* gamma-InSe (space group No. 160), H_Se, Wyckoff 3a site, 3-fold coordinated by In, mean neighbour distance 2.65 Å: HSE r_min(H–In), charge state q = +1 2.03 Å, magnitude of the H displacement from its lattice site for defect charge +1 1.02 Å
* InSb, H_Sb: HSE (remark: this charge state isn't settled) r_min(H–In), charge state q = +2 1.76 Å, magnitude of the H displacement from its lattice site for defect charge +2 0.92 Å, r_min(H–In), charge state q = 0 1.77 Å, magnitude of the H displacement from its lattice site for defect charge 0 1.07 Å